When ilmenite-type ZnSiO₃ (space group R3̄) is calculated with r²SCAN, the density is 5.242 g/cm³, the mean NN distance is 1.811 angstrom, the unit-cell parameter a is 4.748 angstrom, the c lattice constant is 13.77 angstrom and the shortest distance between zinc and a neighbouring atom is 1.973 angstrom. Experiment gives it a density of 5.253 g/cm³ (ilmenite, X-ray density, powder X-ray diffraction) and a = 4.746, c = 13.757 Å (ilmenite). We ran GGA-PBE on KBiTi₂O₆ (space group C2/m) and found that its density is 4.372 g/cm³, its mean NN distance is 1.987 angstrom, its unit-cell parameter a is 11.43 angstrom, its unit-cell parameter b is 5.464 angstrom, its c lattice constant is 5.783 angstrom and its β angle of the conventional unit cell is 112.3 degrees. Measurements on K0.5Bi0.5TiO3 (alloy, tetragonal, P4mm) find a density of 5.77 g/cm³ (ceramic, 298 K, X-ray density, powder XRD Rietveld). We ran r²SCAN on cubic Rb₂KInF₆ ((001) biaxial strain, ε = +2.4%) and found that its density is 3.683 g/cm³, its mean NN distance is 2.358 angstrom, its shortest In–X distance (X in the first shell) is 2.066 angstrom, its longest In–X distance (X = first-shell neighbor) is 2.097 angstrom and its relative change in the (001) interplanar spacing is -0.695 %. When CsVO2 (space group P4/mmm) is calculated with GGA-PBEsol (remark: not the ground state), the density is 5.419 g/cm³, the mean NN distance is 2.470 angstrom, the unit-cell parameter a is 3.493 angstrom, the c lattice constant is 5.419 angstrom and the average distance from the Cs site to its 6 nearest neighbors is 2.550 angstrom. When InCoF₄ (space group P4̄3m) is calculated with GGA-PBEsol, the density is 4.092 g/cm³, the mean NN distance is 1.933 angstrom, the unit-cell parameter a is 4.662 angstrom and the average distance from the Co site to its 4 nearest neighbors is 1.890 angstrom. We ran GGA-PBEsol on YIn₃N₄ (space group C2/m) and found that its density is 7.808 g/cm³, its mean NN distance is 2.325 angstrom, its unit-cell parameter a is 14.60 angstrom, its unit-cell parameter b is 3.341 angstrom, its c lattice constant is 10.99 angstrom and its β angle of the conventional unit cell is 129.1 degrees. When Zr₃TiN₂ (space group Imma) (ordered variant in Imm2) is calculated with GGA-PBE, the density is 6.364 g/cm³, the mean NN distance is 2.190 angstrom, the unit-cell parameter a is 6.477 angstrom, the unit-cell parameter b is 7.652 angstrom and the c lattice constant is 7.361 angstrom. When NiO (space group Fm-3m) (-2% biaxial strain in the (001) plane) is calculated with GGA-PBEsol (remark: not the ground state), the density is 7.243 g/cm³, the mean NN distance is 2.014 angstrom, the shortest Ni–X distance (X in the first shell) is 2.014 angstrom, the longest Ni–X distance (X = first-shell neighbor) is 2.110 angstrom and the relative change in the (001) interplanar spacing is 2.687 %. Experiment gives unstrained NiO (bunsenite, Fm-3m) a density of 6.809 g/cm³ (X-ray). We ran GGA-PBEsol on HfSn₃O₈ (space group I4̄2m) and found that its density is 8.111 g/cm³, its mean NN distance is 2.024 angstrom, its unit-cell parameter a is 5.044 angstrom, its c lattice constant is 10.66 angstrom and its average distance from the Sn site to its 4 nearest neighbors is 2.026 angstrom. We ran GGA-PBEsol on HgBa₂Ca₂Mn₃O₈ (space group P4/mmm) and found that its density is 5.919 g/cm³, its mean NN distance is 2.133 angstrom, its unit-cell parameter a is 3.821 angstrom, its c lattice constant is 16.30 angstrom and its average distance from the Mn site to its 4 nearest neighbors is 1.914 angstrom. We ran r²SCAN on rock-salt HfN ((001) biaxial strain, ε = +1.5%) and found that its density is 13.60 g/cm³, its mean NN distance is 2.242 angstrom, its shortest Hf–X distance (X in the first shell) is 2.242 angstrom, its longest Hf–X distance (X = first-shell neighbor) is 2.289 angstrom and its relative change in the (001) interplanar spacing is -0.599 %. In the lab, unstrained HfN (Fm-3m) shows a density of 13.7 g/cm³. When BaCaZr₂O₆ (space group P4/mmm) is calculated with GGA-PBE, the density is 5.159 g/cm³, the mean NN distance is 2.250 angstrom, the unit-cell parameter a is 4.187 angstrom, the c lattice constant is 8.370 angstrom and the average distance from the Zr site to its 6 nearest neighbors is 2.093 angstrom. We ran GGA-PBEsol on Ti₃Zn₅ (space group P4/mmm) and found that its density is 6.718 g/cm³, its mean NN distance is 2.692 angstrom, its unit-cell parameter a is 2.783 angstrom, its c lattice constant is 15.02 angstrom and its average distance from the Zn site to its first coordination shell is 2.795 angstrom. When NbWSi (space group P6̄2m) is calculated with GGA-PBE, the density is 10.84 g/cm³, the mean NN distance is 2.574 angstrom, the unit-cell parameter a is 6.957 angstrom, the c lattice constant is 3.343 angstrom and the average distance from the W site to its 4 nearest neighbors is 2.537 angstrom. We ran GGA-PBEsol on B2 RhAl (space group Pm-3m) and found that its density is 8.214 g/cm³, its mean NN distance is 2.574 angstrom, its unit-cell parameter a is 2.972 angstrom and its average distance from the Rh site to its 8 nearest neighbors is 2.574 angstrom. When it is measured, the density is 8.1 g/cm³ (X-ray) and a = 2.986 Å (CsCl type). When Bi₂S₃ (space group R3̄m) is calculated with PBE+D3(BJ), the density is 6.719 g/cm³, the mean NN distance is 2.777 angstrom, the unit-cell parameter a is 4.012 angstrom, the c lattice constant is 27.35 angstrom and the average distance from the S site to its first coordination shell is 2.847 angstrom. Measurements on Bi2S3 (bismuthinite, stibnite type, Pnma) find a density of 6.8081 g/cm³ (299 K, X-ray diffraction). We ran PBE+D3(BJ) on ZrI₄ (space group P2/c) and found that its density is 4.997 g/cm³, its mean NN distance is 2.779 angstrom, its unit-cell parameter a is 7.167 angstrom, its unit-cell parameter b is 8.348 angstrom, its c lattice constant is 7.013 angstrom and its β angle of the conventional unit cell is 108.4 degrees. As measured, ZrI4 (P2/c) has a density of 4.793 g/cm³ (monoclinic). When osbornite (TiN) is calculated with GGA-PBEsol, the density is 5.529 g/cm³, the mean NN distance is 2.102 angstrom, the unit-cell parameter a is 4.205 angstrom and the average distance from the Ti site to its 6 nearest neighbors is 2.102 angstrom. In experiments on it, the density is 5.43 g/cm³ (face-centred cubic) and a = 4.23 Å. We ran GGA-PBEsol on CSi2 (space group I4/mmm) and found that its density is 2.368 g/cm³, its mean NN distance is 1.745 angstrom, its unit-cell parameter a is 3.307 angstrom, its c lattice constant is 8.742 angstrom and its average distance from the C site to its 14 nearest neighbors is 3.204 angstrom. When PbTe (space group Fm3̄m) is calculated with LDA, the density is 8.566 g/cm³, the mean NN distance is 3.190 angstrom, the unit-cell parameter a is 6.379 angstrom and the average distance from the Pb site to its 6 nearest neighbors is 3.190 angstrom. Experiment gives it a density of 8.22 g/cm³ (rock-salt) and a = 6.454 Å (300 K). When MoPtNi (space group Imm2) is calculated with GGA-PBEsol, the density is 14.37 g/cm³, the mean NN distance is 2.620 angstrom, the unit-cell parameter a is 2.697 angstrom, the unit-cell parameter b is 3.756 angstrom, the c lattice constant is 7.981 angstrom and the average distance from the Mo site to its 12 nearest neighbors is 2.670 angstrom. We ran PBE+D3(BJ) on VPtS4 (space group C2/m) and found that its density is 5.982 g/cm³, its mean NN distance is 2.380 angstrom, its unit-cell parameter a is 11.82 angstrom, its unit-cell parameter b is 3.402 angstrom, its c lattice constant is 5.991 angstrom and its β angle of the conventional unit cell is 120.4 degrees. When SnSe (space group P6₃/mmc) is calculated with GGA-PBEsol, the density is 6.158 g/cm³, the mean NN distance is 2.996 angstrom, the unit-cell parameter a is 4.066 angstrom, the c lattice constant is 7.445 angstrom and the average distance from the Sn site to its 6 nearest neighbors is 2.996 angstrom. As measured, SnSe (orthorhombic, Pnma) has a density of 6.19 g/cm³. When AgGaO₂ (space group P4/mmm) is calculated with PBE+D3(BJ), the density is 6.748 g/cm³, the mean NN distance is 2.076 angstrom, the unit-cell parameter a is 3.799 angstrom, the c lattice constant is 3.575 angstrom and the average distance from the Ag site to its 4 nearest neighbors is 2.608 angstrom. We ran GGA-PBE on TiWSe₅ (space group I4mm) and found that its density is 3.916 g/cm³, its mean NN distance is 2.398 angstrom, its unit-cell parameter a is 6.696 angstrom, its c lattice constant is 11.85 angstrom and its average distance from the Ti site to its 5 nearest neighbors is 2.440 angstrom. When PtAg₂ (space group I4/mmm) is calculated with GGA-PBE, the density is 13.49 g/cm³, the mean NN distance is 2.846 angstrom, the unit-cell parameter a is 2.846 angstrom, the c lattice constant is 12.49 angstrom and the average distance from the Ag site to its 12 nearest neighbors is 2.886 angstrom. When K₄GaTaCl₁₂ (space group R3̄m) is calculated with GGA-PBEsol, the density is 2.849 g/cm³, the mean NN distance is 2.531 angstrom, the unit-cell parameter a is 6.942 angstrom, the c lattice constant is 34.88 angstrom and the average distance from the Ga site to its 6 nearest neighbors is 2.379 angstrom. When gamma-Si₃N₄ (space group Fd3̄m) ((001) biaxial strain, ε = -2.4%) is calculated with GGA-PBEsol, the density is 4.136 g/cm³, the mean NN distance is 1.783 angstrom, the shortest N–X distance (X in the first shell) is 1.757 angstrom, the longest N–X distance (X = first-shell neighbor) is 1.897 angstrom and the relative change in the (001) interplanar spacing is 1.755 %. In the lab, Si3N4 (cubic spinel, Fd-3m) shows a density of 3.93 g/cm³ (approximate, high-pressure phase metastable at ambient pressure). We ran GGA-PBE on MnCoPd₃Fe₃ (space group Pmm2) and found that its density is 9.185 g/cm³, its mean NN distance is 2.611 angstrom, its unit-cell parameter a is 3.717 angstrom, its unit-cell parameter b is 3.794 angstrom, its c lattice constant is 7.702 angstrom and its average distance from the Fe site to its 12 nearest neighbors is 2.671 angstrom. When GaAlP2 (space group R3m) is calculated with GGA-PBE, the density is 3.156 g/cm³, the mean NN distance is 2.383 angstrom, the unit-cell parameter a is 3.894 angstrom, the c lattice constant is 19.07 angstrom and the average distance from the P site to its 4 nearest neighbors is 2.384 angstrom. When Cu₂CdMnCl₆ (space group R3) is calculated with GGA-PBEsol, the density is 3.833 g/cm³, the mean NN distance is 2.292 angstrom, the unit-cell parameter a is 6.426 angstrom and the average distance from the Cu site to its first coordination shell is 2.557 angstrom. We ran GGA-PBEsol on GeSb₂Te₄ (space group I4̄m2) and found that its density is 6.385 g/cm³, its mean NN distance is 2.968 angstrom, its unit-cell parameter a is 6.017 angstrom, its c lattice constant is 11.88 angstrom and its average distance from the Ge site to its 6 nearest neighbors is 2.977 angstrom. Experimentally, GeSb2Te4 (stable, layered, R-3m) has a density of 6.467 g/cm³ (calculated from lattice parameters).